Computed values

crystal	symmetry	system	functional	remark	result
monoclinic HfO2	-	(F_{i} + Ca_{Hf}) complex, overall spin moment 1 μB when the defect charge is -2, 0 μB when it is -3, metastable arrangement when it is -3	r²SCAN	one charge is never the lowest (negative U); such values missed their lab check	effective phonon frequency ħΩ for charge state -2 in the -2/-3 configuration coordinate diagram 31 meV; Franck–Condon relaxation energy in charge state -3 after a vertical transition from charge state -2 1.68 eV; HR factor, q = -3, starting at the q = -2 geometry 48; effective phonon frequency ħΩ for charge state -3 in the -2/-3 configuration coordinate diagram 31 meV; PL band width W(0 K) for electron capture by the -2 state 0.64 eV
GaN	-	(F_{i} + Fe_{Ga}) complex, overall spin moment 3 μB when the defect charge is +1, 4 μB when it is 0, metastable arrangement when it is 0	HSE06	the same atoms are lower as another defect; may be a broken-symmetry spin state; the pair isn't bound at some charges; such values missed their lab check	effective phonon frequency ħΩ for charge state +1 in the +1/0 configuration coordinate diagram 29 meV; Franck–Condon relaxation energy in charge state 0 after a vertical transition from charge state +1 0.77 eV; HR factor, q = 0, starting at the q = +1 geometry 22; effective phonon frequency ħΩ for charge state 0 in the +1/0 configuration coordinate diagram 31 meV; PL band width W(0 K) for electron capture by the +1 state 0.43 eV
MgO	-	point defect N_{O}, spin-polarized, total moment 1 μB at charge state 0 and 0 μB at charge state -1	HISS	such values missed their lab check	effective phonon frequency ħΩ for charge state 0 in the 0/-1 configuration coordinate diagram 64 meV; Franck–Condon relaxation energy in charge state -1 after a vertical transition from charge state 0 1.40 eV; HR factor, q = -1, starting at the q = 0 geometry 19; effective phonon frequency ħΩ for charge state -1 in the 0/-1 configuration coordinate diagram 67 meV; PL band width W(0 K) for electron capture by the 0 state 0.75 eV
alpha-quartz SiO2	P3_221, No. 154	(H_{i} + Al_{Si}) complex, spin-polarized, total moment 1 μB at charge state +1 and 0 μB at charge state 0	HSE06	such values missed their lab check	effective phonon frequency ħΩ for charge state +1 in the +1/0 configuration coordinate diagram 29 meV; Franck–Condon relaxation energy in charge state 0 after a vertical transition from charge state +1 1.24 eV; HR factor, q = 0, starting at the q = +1 geometry 27; effective phonon frequency ħΩ for charge state 0 in the +1/0 configuration coordinate diagram 37 meV; PL band width W(0 K) for electron capture by the +1 state 0.67 eV
baddeleyite (ZrO2)	-	point defect Ag_{Zr}, overall spin moment 1 μB when the defect charge is +2, 0 μB when it is +1, metastable arrangement when it is +1	DD-r2SCAN	the same atoms are lower as another defect; such values missed their lab check	effective phonon frequency ħΩ for charge state +2 in the +2/+1 configuration coordinate diagram 35 meV; Franck–Condon relaxation energy in charge state +1 after a vertical transition from charge state +2 1.21 eV; HR factor, q = +1, starting at the q = +2 geometry 28; effective phonon frequency ħΩ for charge state +1 in the +2/+1 configuration coordinate diagram 38 meV; PL band width W(0 K) for electron capture by the +2 state 0.56 eV
rutile SnO2	P4_2/mnm, No. 136	point defect Ti_{Sn}, spin-polarized, total moment 1 μB at charge state +1 and 0 μB at charge state 0	DD-r2SCAN	such values missed their lab check	effective phonon frequency ħΩ for charge state +1 in the +1/0 configuration coordinate diagram 30 meV; Franck–Condon relaxation energy in charge state 0 after a vertical transition from charge state +1 1.38 eV; HR factor, q = 0, starting at the q = +1 geometry 38; effective phonon frequency ħΩ for charge state 0 in the +1/0 configuration coordinate diagram 32 meV; PL band width W(0 K) for electron capture by the +1 state 0.54 eV
β-Si3N4	P6_3/m, No. 176	(C_{Si} + C_{Si}) complex, overall spin moment 1 μB when the defect charge is +1, 0 μB when it is 0, metastable arrangement when it is +1	r²SCAN	the pair isn't bound at some charges; such values missed their lab check	effective phonon frequency ħΩ for charge state +1 in the +1/0 configuration coordinate diagram 54 meV; Franck–Condon relaxation energy in charge state 0 after a vertical transition from charge state +1 0.77 eV; HR factor, q = 0, starting at the q = +1 geometry 11; effective phonon frequency ħΩ for charge state 0 in the +1/0 configuration coordinate diagram 63 meV; PL band width W(0 K) for electron capture by the +1 state 0.61 eV